Computed values

## monoclinic Hf2TiNi2Pd2As4 (space group Pm)
r2SCAN meta-GGA results
Hf-5d N(E_F) per eV per Hf atom: 0.15
Ti-3d N(E_F) per eV per Ti atom: 0.31
Ni-3d N(E_F) per eV per Ni atom: 0.12
Pd-4d N(E_F) per eV per Pd atom: 0.064
As-4s N(E_F) per eV per As atom: 0.004
As-4p N(E_F) per eV per As atom: 0.058

## BiScIn2O6 (space group R3)
r2SCAN meta-GGA results
modulus of rigidity: 57.8 GPa
elastic modulus (E): 154 GPa
Poisson's coefficient ν: 0.34
ρ: 7.23 g/cm³
bulk modulus: 153 GPa
elastic anisotropy (universal index): 0.20

## tetragonal Sr2RuIrSi2 (space group P-4m2)
r2SCAN meta-GGA results
stiffness coefficient c11: 162 GPa
stiffness coefficient c12: 43.6 GPa
stiffness coefficient c13: 14.9 GPa
stiffness coefficient c33: 23.5 GPa
stiffness coefficient c44: 22.3 GPa
stiffness coefficient c66: 78.1 GPa

## CsNp3O9 (space group P-1)
r2SCAN+U results
V_zz(Cs): 5.10 ×10²¹ V/m²
Cs-site field-gradient asymmetry parameter: 0.18
Cs NQCC (absolute value): 0.423 MHz
highest pure quadrupole resonance frequency of cesium: 0.090 MHz

## trigonal CsRbOsF6 (space group P312)
r2SCAN shifted to the HSE06 gap results
calculated excess of the optical onset over the energy gap: 4.45 eV
optical absorption edge at 10 μm⁻¹ (direct transitions only): 7.06 eV
direct absorption coefficient at 589 nm: 0.00 per μm
ideal solar conversion efficiency of a 0.5 micron thick PV cell without phonon-assisted absorption: 0.9 %

## rhombohedral Y2Ru3Ge (space group R-3m)
r2SCAN meta-GGA results
V_zz(Ge): -6.20 ×10²¹ V/m²
Ge-site field-gradient asymmetry parameter: 0.00
Ge NQCC (absolute value): 29.4 MHz
highest pure quadrupole resonance frequency of germanium: 4.90 MHz

## triclinic C13H16Br2Zr (space group P-1)
HSE06 hybrid DFT results
calculated electronic band gap: 2.87 eV

## orthorhombic TlGeS2 (space group Pnma)
r2SCAN+rVV10 results
formation energy: -0.46 eV per atom